First-principles data

[r2SCAN] Pt2PdTe6 in P-31m, no. 162, (11-20) slab, 10.5 Å slab: computed bandgap energy = 0.00 eV
[r2SCAN] AgZn5 in P-62m, no. 189, neutral interstitial boron atom (B_i), supercell size: 36 atoms, chemical potential limit: Zn-rich (remark: doubtful): E_f = 2.87 eV
[PBEsol+D3(BJ)] NaAlSe2 in C2/c, no. 15, (010) slab, 13.2 Å slab: E_vac − E_CBM = 3.25 eV
[LDA] Ta4MnSi in P4/mcc, no. 124, (101) slab, 5.8 Å slab: work function = 4.08 eV
[rVV10] SnGeSe4 in C2/c, no. 15 (remark: doubtful: it relaxed to a cell whose proportions differ from the given one's by over 8%): bulk elastic modulus = 34 GPa
[HSE06] RbMnI3 in P6_3/mmc, no. 194, manganese-site copper (Cu_Mn), 1 of 6 replaced: computed largest energy gap near the Fermi level = 2.825 eV, total magnetization of the cell = 4 μ_B, largest atomic spin magnetic moment = 4.523 μ_B
[GAM] Sc2AlInN4 in Pm, no. 6: bulk elastic modulus = 135 GPa
[r2SCAN+D3(BJ)] VSn2TaSe8 in P2/m, no. 10, selenium-site antimony (Sb_Se) (next to 1 Sn and 2 Ta), 1 of 16 replaced (remark: doubtful: the cells may be in different spin or electronic states, so their differences needn't come from the stated change): degree of spin polarisation around E_F = 35.67 %, total magnetization of the cell = 2.276 μ_B
[PBEsol] WRh2Al in P4/mmm, no. 123: average volume per atom = 13.8 Å³ per atom
[HSE06] Hf3MoC4 in P-1, no. 2, carbon-site silicon (Si_C) (next to 5 Hf and 1 Mo), 1 of 16 replaced: mean density of states in a window of roughly ±0.4 eV centred on E_F = 0.269 states/eV per atom
[r2SCAN] strontium copper tungstate in I4/m, no. 87, (100) slab, 10.7 Å slab: surface energy γ = 1.11 J m-2
[HSE06] SrSn2 in P-3m1, no. 164, tin-site lead (Pb_Sn), 1 of 18 replaced: substitutional energy = 0.19 eV
[MS-PBEl] MoSi3C4 in Cm, no. 8, (010) slab, 7.7 Å slab (remark: doubtful: it includes the strain energy of another functional's geometry): surface energy γ = 2.09 J m-2
[AM05] Ba6Au3AsP2 in Immm, no. 71 (remark: doubtful: it includes the strain energy of another functional's geometry): excess enthalpy over a mechanical mixture of Fm-3m Ba2AuP and Fm-3m Ba2AuAs = -0.368 meV per atom
[r2SCAN+SOC] TiTaMoRh in F-43m, (110) surface, 8.8 Å film: mean density of states in a window of roughly ±0.2 eV centred on E_F = 0.646 states/eV per atom
[evGW0@r2SCAN] MgZn2S2Se in Cm: computed largest energy gap near the Fermi level = 3.670 eV, computed energy of the lowest unoccupied state relative to the highest occupied state = 3.670 eV